Calculated properties

Calculations on ordered In0.25Ga0.75P0.75As0.25 [R3m] with HSE12s yield a calculated bandgap energy of 1.2 eV.
Calculations on Mg4Al [I4/m] with r2SCAN yield an electronic DOS in a window of about ±0.2 eV centered on the Fermi energy of 0.382 states/eV per atom.
Calculations on perovskite KZnF3 [Pm-3m] with HSE06 yield a calculated bandgap energy of 6.3 eV.
With r2SCAN, we obtain for ZnIn2SnN4 [I-4] (+4.5% shear strain between [100] and [001]) a strain energy Es of 8.486 meV per atom and a shear stress σs of 4.154 GPa.